Task: estimate the Boltzmann equation in PET-MAD (on a structure that the potential relaxed and DFT didn't) result for NaReN2 in R3m (temperature: 300).
Answer: mean LTC at 300 K (phonon Boltzmann equation, machine-learned force field) 61.60 W/mK, largest eigenvalue of the κ_l tensor at 300 K (MLIP + BTE) 85.70 W/mK, MLIP-BTE phonon thermal conductivity at 300 K, minimised over all directions 13.2 W/mK, ratio of maximum to minimum directional lattice thermal conductivity at 300 K from the Boltzmann transport equation with a machine learning interatomic potential 6.48, directionally averaged lattice thermal conductivity κ_L of the isotopically pure crystal at 300 K from the phonon BTE with an ML potential 62.80 W/mK and mean relative phonon linewidth at 300 K (BTE, machine-learning potential) 0.5 %

Q: What does r2SCAN give for AgC4N3 in Ima2?
A: The heat of formation is 0.5 eV atom⁻¹.

Q: What does r2SCAN+rVV10 give for GeIBr in Pnma?
A: The calculated density is 4.77 g/cm3, the energy relative to competing phases is 13 meV/atom and the atomization energy per atom is 2.75 eV atom⁻¹.

Q: What does r2SCAN+rVV10 give for TlIn5S8 in C2/m?
A: The heat of formation is -0.8 eV atom⁻¹.

Task: estimate the r2SCAN+rVV10 with independent particles and r2SCAN+rVV10's gap result for antimony sulfoiodide in P3m1.
Answer: IPA optical dielectric constant 11.68 and polarization anisotropy of the absorption onset 0.00 eV
Experiment gives SbSI (phase not stated) an electronic permittivity of 10 (along c, 295 K).

Q: What does r2SCAN give for rocksalt holmium arsenide?
A: The heat of formation is -1.8 eV atom⁻¹.
Measurements on it find a formation enthalpy of -72 kcal/mol (298 K).

Task: estimate the r2SCAN with independent particles and HSE06's gap, at 589 nm result for ordered K2Se0.5S0.5 in P4/mmm.
Answer: birefringence Δn at 589 nm for a photon energy below the direct gap 0.002 and refractive index n at 589 nm (below the direct band gap) 1.85

Task: estimate the r2SCAN result for lithium sodalite (Li4Al3Si3O12Cl).
Answer: calculated density 2.33 g/cm3, energy relative to competing phases 4 meV/atom and atomization energy per atom 5.84 eV atom⁻¹

Q: What does r2SCAN, for the best-conducting or the mean polarisation give for LiInSb in F-43m?
A: The photon energy at which the interband ε_2 reaches 1 for the best-conducting or the mean polarization is 0.77 eV and the lowest plasmon energy for the electric field along the most conductive direction or averaged over directions is 13.01 eV.

Q: What does HSE06 give for RbBaOF in P4/mmm?
A: The calculated E_g^dir is 3.96 eV.

Task: estimate the r2SCAN result for CsZn4P3 in P4/mmm.
Answer: calculated E_g^dir 0.39 eV

Q: What does r2SCAN give for Li4Ba2AlP in Pmm2?
A: The heat of formation is -0.4 eV atom⁻¹.